Calculated properties

| formula | symmetry | experiment | theory | calculated band gap Eg [eV] |
|---|---|---|---|---|
| Al6C3N2 | No. 166 | - | r2SCAN meta-GGA | 1.97 |
| rock-salt burnt lime | - | band gap 6.9 eV (direct, optical) | an optimally tuned hybrid | 6.37 |
| zinc-blende gallium(III) antimonide | - | band gap 0.75 eV (zincblende, 300 K) | r2SCAN meta-GGA | 0.39 |
| La6BO6N3 | No. 63 | - | HSE06 hybrid DFT | 2.02 |